Computed values

compound	symmetry	system	theory	result
Nb2Ni2Ru	P4/mbm	-	DFT-r2SCAN	reflectivity (450 nm) 61 %; reflectivity (550 nm) 58 %; reflectivity (633 nm) 56 %; reflectivity (650 nm) 56 %
Mg11Rh2	I-43m	-	DFT-r2SCAN	real part of the dielectric constant at a wavelength of 633 nm -8.9; optical dielectric constant (imaginary part, 633 nm) 22
Ni3RhPt4	I4/mmm	-	DFT-r2SCAN	optical absorption per unit volume of a small spherical particle in water between 400 and 700 nm 11 μm²/μm³; optical absorption per unit volume of a small spherical particle in water between 700 and 1350 nm 2.6 μm²/μm³
La6InSb	P4/mmm	Mössbauer hyperfine parameters of 121Sb	DFT-r2SCAN	Sb Mössbauer isomer shift with respect to InSb 1.47 mm/s; eQV_zz(Sb) 0.67 mm/s; electric field gradient Vzz at Sb -1.53 ×10²¹ V/m²; Sb-site field-gradient asymmetry parameter 0.00